{"compound": "α-gallium nitride", "system": "iridium replacing gallium (Ir_Ga), charge 0, spin 1, about Cs symmetry, nucleus: Ga with 4 N at 1.91 to 1.95 Å, 3.25 Å from the atom with the most spin, mean of 2 alike", "method": "hybrid DFT (HSE06)", "e²qQ/h for ⁶⁹Ga [MHz]": -4.63, "EFG asymmetry parameter η": 0.07, "net spin within the atom's Voronoi cell [electrons]": 0.015, "local s-channel spin population (PAW-sphere projection) [electrons]": 0.002, "local p-channel spin population (PAW-sphere projection) [electrons]": 0.002, "atomic d spin population ρd (PAW sphere) [electrons]": 0.007}
{"compound": "β-gallium(III) oxide", "system": "lithium-vacancy pair (Li_Ga–V_O), charge +2, spin 1, on the Ga site with 4 O at a mean 1.84 Å and the O site with 3 Ga at a mean 1.91 Å, about Cs symmetry, nucleus: Ga with 4 O at 1.83 to 1.89 Å, 1.89 Å from the atom with the most spin, mean of 2 alike", "method": "hybrid DFT (HSE06)", "e²qQ/h for ⁶⁹Ga [MHz]": 25.3, "EFG asymmetry parameter η": 0.88, "net spin within the atom's Voronoi cell [electrons]": -0.006, "local s-channel spin population (PAW-sphere projection) [electrons]": -0.004, "local p-channel spin population (PAW-sphere projection) [electrons]": -0.010, "atomic d spin population ρd (PAW sphere) [electrons]": 0.004}